ThB6 in Pm-3m; DFT-r2SCAN; modulus of elasticity in shear 127 GPa; elastic modulus 315 GPa
LiLaBi2 in P4/nmm; DFT-r2SCAN; ΔE_f -0.9 eV atom⁻¹
zirconium niobium arsenide ZrNbAs in Pnma, no. 62; DFT-r2SCAN; average volume per atom 18 A^3/atom
ZnInON in Pca21; DFT-HSE06; calculated electronic band gap 1.4 eV
LiNiPO4 in Pnma; r2SCAN+rVV10; magnetic moment per atom 0.0 μB/atom
dolomite-type barium titanium borate; DFT-HSE06; calculated E_g^dir 4.24 eV; calculated SOC-corrected band gap 4.24 eV
TiPt2 in Immm, species: O2; DFT-r2SCAN; exothermicity of the O₂ uptake reaction 8.51 eV per molecule; gravimetric O₂ uptake in the first step 2.1 %
Na2Ca2(CO3)3 in Amm2, (011) surface; r2SCAN+rVV10 (remark: may be polar); surface energy σ 1.0 J/m²
chromium palladium telluride CrPd₆Te₂ in I4mm, no. 107, (001) surface plane; DFT-r2SCAN (remark: on the Pd side of (001), next to Pd); r2SCAN activation energy for dissociation of adsorbed H₂S 0.84 eV; kinetic barrier to dissociative adsorption of H₂S gas with the r2SCAN meta-GGA 0.43 eV; E_FS(H₂S dissociation, adjacent fragments, r²SCAN) 0.34 eV; r2SCAN transition-state energy for H₂S dissociation 0.432 eV
Y₅Ge₂Sb₂ in Cmce, no. 64; DFT-r2SCAN (remark: the magnetic order is undecided); magnetic moment per atom 0.0 μB/atom
zirconium nitride Zr₃₂N₃₁ in Pm3̄m, no. 221, spin-restricted; DFT-r2SCAN; calculated electronic band gap 0.0 eV
titanium telluride Ti₂Te in Pnma, no. 62; DFT-r2SCAN; modulus of elasticity in shear 59 GPa; elastic modulus 151 GPa